Calculated properties

1. gaseous PtMe3⁻, singlet, anion of: trimethylplatinum: ωB97X-D3(BJ) shortest centre–ligand Pt–C bond distance 1.984 Å, max. central atom-ligand distance d(Pt-C) 2.110 Å, smallest ∠(C–Pt–C) 91 °, largest C–Pt–C bond angle 176 °
2. gaseous Pt(CO)4⁻, doublet, in loosely held pieces, anion of: tetracarbonylplatinum: ωB97X-D3(BJ) shortest d(Pt–C) 1.905 Å
3. gaseous Pt(CO)3(SMe2): PBE0-D3(BJ) shortest Pt-C bond length (center to ligand) 1.915 Å, longest Pt-C bond length, centre to ligand 1.925 Å, Pt-L bond length (L bound through S) 2.541 Å, intrinsic atomic orbital (IAO) charge of the central Pt atom 0.66 e, net Bader charge on the Pt center 0.25 e